DFT results

| formula | system | functional | remark | energy of the initial state relative to the neutral dangling bond alone, H2 in the gas and an electron at the conduction edge of Si [eV] | energy of the transition state relative to the neutral dangling bond alone, H2 in the gas and an electron at the conduction edge of Si [eV] |
|---|---|---|---|---|---|
| Si dangling bond with three Si back-bonds in the near-interface region of Si(001) covered by Al2O3 | 0.9 Å into the Si from interface 1, the upper (001) face of Si against Al2O3, total charge -1, reaction: Si-H + H in a bond of the channel → bare Si + H2 | HISS | one path at one site in one model; the bonds that change differ from those named; the same calculation in HSE06 missed its lab check | -0.96 | 1.36 |